First-principles data

When Pbca PdSe$_{2}$(001) covered by Pnma Sb$_{2}$S$_{3}$(100) is calculated with r²SCAN+rVV10 with HSE06 band edges (remark: this method missed its lab check), the conduction band offset (Sb$_{2}$S$_{3}$ relative to PdSe$_{2}$) is 0.43 eV.
We ran r2SCAN meta-GGA on the 197Au Mössbauer parameters of Au1 Bi1 (#63) and found that its nuclear quadrupole splitting of Au is 0.64 mm/s, its electric field gradient V$_{zz}$ at Au is 5.95 ×10²¹ V/m² and its asymmetry parameter η of the Au EFG tensor is 0.33.
We ran r²SCAN + spin-orbit coupling on Hf5 Mn1 Ru4 (#123) and found that its magnetic anisotropy constant K is 0.12 MJ/m³ and its E$_{MCA}$ is 0.13 meV per magnetic atom.
When Ba3SrMg2 (P4/mmm) is calculated with r2SCAN meta-GGA, the total density of states (TDOS) at E$_{F}$ is 0.85 per eV per atom and the bare electronic specific heat coefficient γ is 12.00 mJ/(mol K²).
When Cr1 F12 Rb6 (#2) is calculated with r2SCAN meta-GGA, the m$_{e}$* (10° from a*) is 32 mₑ.
We ran HSE06 hybrid DFT on a Cr$_{Sn}$ center in As4 Be1 Sn2 Zn1 (#82) (2d position, fractional coordinates 0, 0.5, 0.75) and found that its (0/-) acceptor level above the valence band is 0.22 eV, its (0/-) acceptor level below the conduction band is 0.93 eV, its (-/2-) double acceptor level above the valence band is 0.97 eV and its (-/2-) double acceptor level below the conduction band is 0.18 eV.
We ran r²SCAN with HSE06 band edges on a Ge$_{i}$ center in pyrochlore yttrium pyrogermanate (Δμ at the growth limit of lowest defect ΔH$_{f}$) (remark: further charges may be stable) and found that its formation energy E$_{f}$ of the defect with charge +3 for a Fermi level at the top of the valence band is -2.92 eV and its formation energy E$_{f}$ of the defect with charge +2 for a Fermi level at the top of the valence band is -0.90 eV.
We ran r²SCAN with HSE06 band edges on Cl on O's site in SrZnO2 (Pnma) (site 4c at 0.26 0.25 0.46, in the growth that favours it most) and found that its energy of defect formation with the Fermi level at the gap centre is 0.68 eV.
When the 197Au Mössbauer spectrum of RbK2Au3As2 (R-3m) is calculated with r²SCAN+rVV10, the nuclear quadrupole splitting of Au is -4.74 mm/s, the electric field gradient V$_{zz}$ at Au is -44.5 ×10²¹ V/m² and the asymmetry parameter η of the Au EFG tensor is 0.15.
When Sr2Au3Ga4Al (P-4m2) is calculated with r2SCAN meta-GGA, the bulk modulus divided by modulus of rigidity is 3.23.
We ran r2SCAN meta-GGA on Bi1 Hf6 Sn1 (#200) and found that its ε$_{1}$ at 633 nm is -0.50.
We ran r²SCAN+rVV10 on Pa$\bar{3}$ PdSb$_{2}$(111) on top of P$\bar{3}$1m Ta$_{2}$N(0001) (remark: the work of separation and contact potential missed their lab checks) and found that its work function difference (PdSb$_{2}$ minus Ta$_{2}$N) is -0.25 eV.
When Ba3Sc2O7 (I4/mmm) is calculated with r2SCAN meta-GGA, the magnon stiffness constant D is 1000 meV Å² and the exchange stiffness A is 4.2 pJ/m.
When Co2 Ir1 Ru1 Ta2 Zn2 (#115) is calculated with r²SCAN + spin-orbit coupling, the E$_{MCA}$ is -0.69 meV per magnetic atom.
We ran HSE06 + spin-orbit coupling on S2 Sr3 Te1 (#164) and found that its intrinsic S at T = 900 K (DOS scattering model) is -389 μV K⁻¹.
We ran r²SCAN+rVV10 shifted to the HSE06 gap on Cl6 F2 Ir1 (#14) and found that its α at 589 nm (direct transitions only) is 16 per μm.
We ran r²SCAN + spin-orbit coupling on As1 Co1 Sc1 (#62) and found that its m$_{orb}$(Sc) for M ∥ b is -0.010 Bohr magnetons, its local orbital moment on Sc for spin quantisation along the c axis is -0.007 Bohr magnetons and its local orbital moment on Co for spin quantisation along the c axis is 0.064 Bohr magnetons.
When CoAuSb6 (C2/m) is calculated with r²SCAN+rVV10, the magnitude of the Au quadrupole coupling constant is 35.5 MHz and the highest nuclear quadrupole resonance frequency of gold is 18.8 MHz.
When the N$_{O}$–Sr$_{La}$ center in rhombohedral perovskite lanthanum aluminate is calculated with HSE06 hybrid DFT, the association energy (isolated defects minus complex) for E$_{F}$ at midgap is -0.22 eV and the association energy (isolated defects minus complex) for E$_{F}$ at the CBM is -0.22 eV.
We ran HSE06 hybrid DFT on a N$_{As}$ center in sodium arsenide (#194) and found that its (+/0) donor level above the valence band is 0.33 eV and its (+/0) donor level below the conduction band is 0.41 eV.
We ran r2SCAN meta-GGA on Ca4 N8 Pu3 Zr1 (#166) and found that its centre of gravity of the occupied Pu 6d states with respect to the top of the valence band is -3.31 eV, its centre of gravity of the occupied Pu 5f states with respect to the top of the valence band is -1.48 eV and its centre of gravity of the occupied Zr 4d states with respect to the top of the valence band is -3.20 eV.
We ran r²SCAN + spin-orbit coupling on Fe1 Ni1 Se2 (#115) and found that its magnetic anisotropy constant K is -0.20 MJ/m³ and its E$_{MCA}$ is -0.047 meV per magnetic atom.
We ran r²SCAN + spin-orbit coupling on holes in K5Te3 (I4/m) (remark: The undoped crystal's own electrons and holes change the coefficient by 10 μV/K or more up to 10¹⁹ per cm³ at 300 K, up to 10²¹ at 600 K and up to 10²¹ at 900 K, and the second set's often at heavier doping and lower temperature too. Those values, of which some even have their sign reversed, hang on the gap, and on giving electrons and holes the same relaxation time. r2SCAN usually makes a gap too narrow. HSE06 gives these bands a gap of 0.74 eV; The holes are so heavy that they may hop rather than move in bands, which the calculation assumes) and found that its thermopower at 900 K for a doping level of 1e+21 cm⁻³ is 21 μV K⁻¹.
When a Zn$_{i}$ center in ordered Cd$_{0.2}$Zn$_{0.8}$O (#119) (Δμ at the growth limit of lowest defect ΔH$_{f}$) is calculated with r²SCAN with HSE06 band edges (remark: further charges may be stable), the formation energy E$_{f}$ of the defect with charge +2 for a Fermi level at the top of the valence band is -1.66 eV and the formation energy E$_{f}$ of the defect with charge +1 for a Fermi level at the top of the valence band is 0.14 eV.